| Crystal | Space group | Method | Result |
|---|---|---|---|
| As3 P2 Sc6 Te1 | C2/m | r2SCAN meta-GGA | E_f -1.59 eV/atom |
| Cu4 Ga1 Si3 Sr2 | P-4m2 | r2SCAN meta-GGA | interband imaginary permittivity ε″ at 3 eV 7.0; interband imaginary permittivity ε″ at 5 eV 7.7 |
| Ga6 Ir7 Zr4 | Im-3m | r2SCAN meta-GGA | absorption cross section per unit volume of a small sphere in water from 400 to 700 nm 8.1 μm²/μm³; absorption cross section per unit volume of a small sphere in water from 700 to 1350 nm 3.1 μm²/μm³ |
| Rb2Ag(SCN)3 | P21/c | r2SCAN meta-GGA | convex hull distance ΔE_hull 121 meV per atom; cohesive energy (E_coh) 4.50 eV/atom; volumetric mass density 2.72 g/cc |
| Mn1 Ni8 Zr3 | R3m | r2SCAN meta-GGA | total magnetic moment per atom 0.42 μB/atom |
| Ba6Y2Fe4O15 | P2/c | r²SCAN+U | energy separation to the next valence band of the same spin 0.00 eV |
| ScPdAuAl | F-43m | r2SCAN meta-GGA | Bader partial charge averaged over Sc sites 1.65 e; Bader partial charge averaged over Pd sites -1.24 e; Bader partial charge averaged over Au sites -1.75 e; Bader partial charge averaged over Al sites 1.33 e |
| Mn4 Ni1 O8 | C2/m | r²SCAN+U shifted to the HSE06 gap | zero-frequency electronic refractive index 2.25; high-frequency dielectric constant 5.08; real part of the complex refractive index at 589 nm 2.36; long-wavelength birefringence 0.332; Δn(589 nm) 0.378; reciprocal dispersive power 15 |
| Au3 Cu2 La3 | Cmcm | r2SCAN meta-GGA | DOS at EF with SOC 0.71 per eV per atom |
| Ba2 Fe1 Ir3 O12 | R-3m | r2SCAN meta-GGA | average Bader volume of Ba 26.5 Å3; average Bader volume of Fe 6.2 Å3; average Bader volume of Ir 11.1 Å3; average Bader volume of O 12.4 Å3 |
| Pd3 Sb1 | Pmmn | r2SCAN meta-GGA | average Bader volume of Pd 15.8 Å3; average Bader volume of Sb 17.4 Å3 |
| In1 K6 P3 | P1 | r²SCAN+rVV10 | convex hull distance ΔE_hull 0.0 meV per atom; cohesive energy (E_coh) 2.37 eV/atom; volumetric mass density 2.30 g/cc |
| Ir1 N1 Ta3 | Cmcm | r2SCAN meta-GGA | interband imaginary permittivity ε″ at 0.5 eV 72; interband imaginary permittivity ε″ at 0.75 eV 57; interband imaginary permittivity ε″ at 1 eV 40; interband imaginary permittivity ε″ at 1.25 eV 30; interband imaginary permittivity ε″ at 1.5 eV 32; interband imaginary permittivity ε″ at 2 eV 24 |
| Gd2 O5 Zr1 | Cmcm | r2SCAN meta-GGA | abs(CQ) for Zr 36.4 MHz; Zr NQR frequency ν_NQR (highest line) 9.63 MHz |
| Rh1 S2 Se3 Y6 | C2/m | r2SCAN meta-GGA | single-crystal elastic constant C11 156 GPa; single-crystal elastic constant C12 32.4 GPa; single-crystal elastic constant C13 40.5 GPa; single-crystal elastic constant C22 142 GPa; single-crystal elastic constant C23 72.9 GPa; single-crystal elastic constant C33 128 GPa |
| Cu1 Pt1 Y2 | P21/m | r2SCAN meta-GGA | interband imaginary permittivity ε″ at 3 eV 8.5; interband imaginary permittivity ε″ at 5 eV 6.9 |
| C11H12N4O3S | P-1 | r²SCAN+rVV10 | elastic shear modulus 5.5 GPa; elastic modulus (E) 14.9 GPa; Poisson ratio 0.36; volumetric mass density 1.59 g/cc; bulk modulus 14.6 GPa; universal elastic anisotropy index 3.4 |
| Al1 In2 Y3 | Cmmm | r2SCAN meta-GGA | V/N 25.5 Å³/atom |
| Cu2Mo(NH3)4(CN)8 | Fdd2 | HSE06 hybrid DFT | calculated band gap 2.97 eV |
| S6 Sn1 V3 | P63/mcm | r2SCAN meta-GGA | normalized volume derivative of the magnetic moment, (V/M)(dM/dV) 3.07; bulk modulus 51.9 GPa |
| Fe2O(BO3) warwickite | P21/c | r²SCAN+U | B0 155 GPa |
| Fe3Ni2Pt2 | C2/m | r2SCAN meta-GGA | E_f -0.19 eV/atom |
| copper(I) sulfide (Cu2S) | R-3m | r2SCAN meta-GGA | single-crystal elastic constant C11 73.0 GPa; single-crystal elastic constant C12 46.7 GPa; single-crystal elastic constant C13 0.2 GPa; single-crystal elastic constant C33 25.5 GPa; single-crystal elastic constant C44 15.7 GPa; single-crystal elastic constant C14 11.4 GPa |
| O4 Ra2 U1 | Pbam | r²SCAN+U | energy separation to the next valence band of the same spin 0.00 eV |
| Ni3 Ti4 Zn1 | R-3m | r2SCAN meta-GGA | nearest-neighbour bond length d(Ti–Ni) 2.50 Å; nearest-neighbour bond length d(Ti–Zn) 2.67 Å |
| Ba1 Bi2 Eu1 Mg1 | Cmc21 | HSE06 hybrid DFT | calculated direct band gap 0.53 eV |
| Y2VPt3Si4 | P-4m2 | r2SCAN meta-GGA | nearest-neighbour bond length d(Pt–Si) 2.42 Å; nearest-neighbour bond length d(V–Si) 2.49 Å; nearest-neighbour bond length d(Y–Si) 3.14 Å |
| Ba2 Bi1 K1 O5 | Immm | r2SCAN meta-GGA | n-type DOS effective mass 0.95 m_0; effective conduction band density of states (300 K) 2.3e+19 cm^-3; energy difference between the first and second conduction bands 2.50 eV; effective mass of a hole (m*h) 3.8 m_0; valence-band density-of-states effective mass 7.8 m_0; VB effective density of states at room temperature 5.5e+20 cm^-3 |
| La1 Mg6 Sr1 | Amm2 | r2SCAN meta-GGA | absorption cross section per unit volume of a small sphere in water from 400 to 700 nm 26 μm²/μm³; absorption cross section per unit volume of a small sphere in water from 700 to 1350 nm 4.7 μm²/μm³ |
| Ag1 Ge2 Ni1 Sr1 | I-4m2 | r2SCAN meta-GGA | λ at the reflectance dip 610 nm; R at the reflectance dip 34 % |
| Al5 La1 Pd2 | Immm | r2SCAN meta-GGA | interband imaginary permittivity ε″ at 3 eV 14; interband imaginary permittivity ε″ at 5 eV 7.0 |
| Cu2 K2 O12 S3 | P212121 | r²SCAN+U | nearest-neighbour bond length d(S–O) 1.45 Å; nearest-neighbour bond length d(Cu–O) 1.93 Å; nearest-neighbour bond length d(K–O) 2.68 Å |